DFT (PBEsol) gives cubic NaAg3HfS4 in P-43m (remark: without LO-TO splitting) a maximum zone-center phonon frequency (no LO-TO splitting) of 374 cm-1.